With DFT-r2SCAN, we obtain for tetragonal CrFe₂Co intermetallic in P4/mmm an absorption cross section per particle volume (C_abs/V) for a small sphere immersed in water, 400 to 700 nm of 9.0 μm²/μm³ and an absorption cross section per particle volume (C_abs/V) for a small sphere immersed in water, 700 to 1350 nm of 2.5 μm²/μm³. With DFT-r2SCAN, we obtain for orthorhombic HfCu₂Au intermetallic in Pmmn an absorption cross section per particle volume (C_abs/V) for a small sphere immersed in water, 400 to 700 nm of 15 μm²/μm³ and an absorption cross section per particle volume (C_abs/V) for a small sphere immersed in water, 700 to 1350 nm of 5.4 μm²/μm³. With DFT-r2SCAN, we obtain for trigonal Ag₇Al₂ intermetallic in P3̄m1 an absorption cross section per particle volume (C_abs/V) for a small sphere immersed in water, 400 to 700 nm of 31 μm²/μm³ and an absorption cross section per particle volume (C_abs/V) for a small sphere immersed in water, 700 to 1350 nm of 0.66 μm²/μm³. Calculations on monoclinic Zn₃Ga₇ intermetallic in C2/m with DFT-r2SCAN yield an absorption cross section per particle volume (C_abs/V) for a small sphere immersed in water, 400 to 700 nm of 2.1 μm²/μm³ and an absorption cross section per particle volume (C_abs/V) for a small sphere immersed in water, 700 to 1350 nm of 0.62 μm²/μm³.